DFT results

[r2SCAN meta-GGA] rhombohedral ordered Mg0.5Zn0.5Sc2O4 [R3m, no. 160]: density = 3.994 g/cm^3, avg. NN distance rNN = 2.033 Å, cell parameter a = 6.203 Å, c-axis lattice parameter = 14.88 Å, mean first-shell distance at the Sc site = 2.089 Å
[optB88-vdW] monoclinic Al2Ga4As5P [Cm, no. 8] (remark: doubtful: it includes the strain energy of another functional's geometry): ΔHf = -0.41 eV atom⁻¹
[DFT (PBEsol)] cubic ZnMn3C [Pm-3m, no. 221], -2.4% (110) biaxial strain: electronic DOS in a window of about ±0.2 eV centered on the Fermi energy = 0.950 states/eV per atom, spin polarization ratio near the Fermi energy = -29.39 %, largest single-site spin moment (m_max) = 1.664 Bohr magnetons, E_strain = 11.61 meV atom⁻¹, mean biaxial stress (tension positive) = -7.774 GPa; vs measured: unstrained ZnMn3C (cubic, Pm-3m): ordered moment 1.6 μB (for Mn, ferromagnetic cubic phase, between 233 K and 380 K)
[optB88-vdW] Cs2HfCl4Br2 [C2/m], +3% biaxial strain in the (100) plane, other dimensions held: theoretical bandgap energy = 3.62 eV
[WC] Cs3KPt2H4 [P-4m2]: ΔHf = -0.41 eV atom⁻¹
[TASK] Sr2ScPO6 [Fm-3m]: theoretical bandgap energy = 4.95 eV
[MACE-MPA-0 (machine-learned potential)] orthorhombic Au3Si [Pmmm, no. 47]: ΔHf = 0.13 eV atom⁻¹
[DFT (PBEsol)] orthorhombic PtRhHf [Imm2, no. 44] (remark: without LO-TO splitting): ω_max(Γ) = 172 1/cm
[DFT-LDA] hexagonal AlTi2 [P63/mmc, no. 194]: ΔHf = -0.32 eV atom⁻¹
[DFT (PBEsol)] Ti2CoAl3 [R-3m], at 4 GPa: min. optical phonon freq. at Γ (imag. as negative) = 110.1 1/cm
[HSE06 hybrid DFT] PbBe4SSe4 [I-4m2]: theoretical bandgap energy = 1.01 eV
[r2SCAN meta-GGA] tetragonal Mo5TiSb2 [P-4m2, no. 115], same cell size and shape as TiV5Sb2: electronic DOS in a window of about ±0.2 eV centered on the Fermi energy = 0.480 states/eV per atom
[DFT (PBEsol)] cubic CoFeMoSi [F-43m, no. 216]: Debye temperature derived from elastic moduli = 450.1 K
[r²SCAN+rVV10] Ge3Se [Cmcm]: electronic DOS in a window of about ±0.2 eV centered on the Fermi energy = 0.406 states/eV per atom
[HSE06 hybrid DFT] monoclinic NiPt2Co [P2/m, no. 10], +1.2% (001) biaxial strain: theoretical bandgap energy = 0.00 eV
[HSE06 hybrid DFT] RuCoNiAl3 [P4mm]: electronic DOS in a window of about ±0.4 eV centered on the Fermi energy = 0.216 states/eV per atom
[HSE06 hybrid DFT] cubic ordered NaBa0.25Sr0.75As [P-43m, no. 215]: theoretical bandgap energy = 1.75 eV
[r2SCAN meta-GGA] TaGaSeCl4 [C2]: min. optical phonon freq. at Γ (imag. as negative) = -27.17 1/cm, one-third of the trace of the high-frequency dielectric tensor = 4.309, polarization-averaged long-wavelength refractive index = 2.076
[MACE-MPA-0 (machine-learned potential)] rhombohedral LuOH [R-3m, no. 166]: stiffness matrix element C44 = 70.64 GPa, VRH Poisson's ratio = 0.258, longitudinal wave velocity of the polycrystalline aggregate = 4.645 km s⁻¹, isotropic aggregate VS = 2.652 km s⁻¹, Debye temperature derived from elastic moduli = 389.4 K
[LAK] tetragonal Ca2LiPSe [P4/mmm, no. 123]: ΔHf = -1.23 eV atom⁻¹
[HSE12] MgCd3O4 [P-43m], -0.75% uniaxial strain along [110]: volume per atom = 14.9 Å^3/atom
[DFT-LDA] tetragonal Zr2Ge [I4/mcm, no. 140]: ΔHf = -0.80 eV atom⁻¹
[DFT (PBEsol)] tetragonal Al2InP3 [I-4m2, no. 119], at a pressure of 4 GPa: volume per atom = 21.0 Å^3/atom
[DFT (PBEsol)] rhombohedral ordered Ga0.2Al0.8P [R3m, no. 160]: stiffness matrix element C13 = 45.94 GPa, stiffness matrix element C33 = 167.7 GPa, stiffness matrix element C44 = 41.39 GPa, VRH Poisson's ratio = 0.270, empirically estimated Vickers hardness = 7.093 GPa, longitudinal wave velocity of the polycrystalline aggregate = 7.423 km s⁻¹